First-principles data

[r²SCAN] DyAu3Al7 [R-3c], (10-11) surface, ending in AuAl over Dy: E_vac − EF = 4.01 eV
[r²SCAN] orthorhombic CaLa3O4Se3(013) [Amm2, orthorhombic], terminated by O over O and Se: E_vac − EF = 4.20 eV
[r²SCAN] orthorhombic Ti4GaC2(021) [Cmcm, orthorhombic], terminated by Ti over C: E_vac − EF = 3.15 eV
[r²SCAN] rhombohedral SrZrP2(10-14) [R-3m, rhombohedral], terminated by P over SrZr: E_vac − EF = 3.80 eV
[r²SCAN] tetragonal HoFe2Ge2(001) [I4/mmm, tetragonal], terminated by Ge over 2 Fe: E_vac − EF = 4.60 eV
[r²SCAN] tetragonal La3In4Ge(101) [I4/mcm, tetragonal], terminated by In over LaIn: E_vac − EF = 3.54 eV
[r²SCAN] MnPt5 [C2/m], (110) surface, ending in Mn over Pt: E_vac − EF = 4.27 eV
[r²SCAN] tetragonal NbPd3Zn2(001) [P4/mmm, tetragonal], terminated by a half-occupied layer of Pd over Zn, Pd and Nb: E_vac − EF = 4.14 eV
[r²SCAN] Ca3TaO6 [R-3], (11-20) surface, ending in O over Ca: E_vac − EF = 5.54 eV
[r²SCAN] tetragonal La-4310(101), terminated by NiO over O, NiO, O and La: E_vac − EF = 4.39 eV
[r²SCAN] AuBe5-type ZrNi5(110), terminated by 2 Ni over ZrNi3: E_vac − EF = 4.24 eV
[r²SCAN] RuRh4Al5 [P4/mmm], (100) surface, ending in 4 Al (out of 5 Al) over RuRh4: E_vac − EF = 3.47 eV
[r²SCAN] rock-salt scandium monosulphide(110) [Fm-3m, cubic], terminated by a half-occupied layer of ScS over ScS: E_vac − EF = 2.62 eV
[r²SCAN] CaSi3 [I4/mmm], (001) surface, ending in Ca over 4 Si: E_vac − EF = 3.24 eV
[r²SCAN] monoclinic Y4Co2InGe4(100) [C2/m, monoclinic], terminated by a half-occupied layer of In over Ge: E_vac − EF = 3.95 eV
[r²SCAN] hexagonal Ho3Mn3Ga2Si(0001) [P-62m, hexagonal], terminated by Ho3Si over Mn3Ga2: E_vac − EF = 3.49 eV
[r²SCAN] monoclinic CoSi3P3(100) [P2_1, monoclinic], terminated by P over 2 Si: E_vac − EF = 5.19 eV
[r²SCAN] NpPd2Si2 [I4/mmm], (001) surface, ending in Si over 2 Pd: E_vac − EF = 4.62 eV
[r²SCAN] GdTi6Sn4 [R-3m], (10-11) surface, ending in TiSn over Sn: E_vac − EF = 4.19 eV
[r²SCAN] tetragonal DyMn12(101) [I-4m2, tetragonal], terminated by Mn over 2 Mn: E_vac − EF = 4.08 eV
[r²SCAN] SrCa2LaAu4 [R-3m], (10-11) surface, ending in Au over Ca, Au and La: E_vac − EF = 3.35 eV
[r²SCAN] hexagonal Sc3Ru3As2P(0001) [P-62m, hexagonal], terminated by Ru3As2 over Sc3P: E_vac − EF = 5.10 eV
[r²SCAN] hexagonal HfPtAl(11-22) [P-62c, hexagonal], terminated by PtAl over Hf: E_vac − EF = 4.49 eV
[r²SCAN] orthorhombic cobalt digermanide(001) [Cmce, orthorhombic], terminated by Ge over 2 Co: E_vac − EF = 4.50 eV
[r²SCAN] YNiC2 [Amm2], (011) surface, ending in half a plane of Y over Ni: E_vac − EF = 2.44 eV
[r²SCAN] orthorhombic La3Pd4Zn4(001) [Immm, orthorhombic], terminated by Pd over 2 Zn: E_vac − EF = 3.79 eV
[r²SCAN] MgIr3Ga2 [P4/mmm], (103) surface, ending in MgIr3Ga2 over MgIr3Ga2: E_vac − EF = 4.81 eV
[r²SCAN] orthorhombic TmNiC2(011) [Amm2, orthorhombic], terminated by Tm over C: E_vac − EF = 2.81 eV
[r²SCAN] orthorhombic V2FeGe(011) [Ama2, orthorhombic], terminated by VFeGe over V: E_vac − EF = 4.55 eV
[r²SCAN] orthorhombic Sr4Pd5P5(152) [Cmcm, orthorhombic], terminated by 2 P over 2 P and PdP: E_vac − EF = 3.53 eV
[r²SCAN] L12 ScPt3(100) [Pm-3m, cubic], terminated by ScPt over 2 Pt: E_vac − EF = 4.47 eV
[r²SCAN] tetragonal Sc5ZrZn4(001) [P4/mmm, tetragonal], terminated by Zn over Sc and Zr: E_vac − EF = 4.12 eV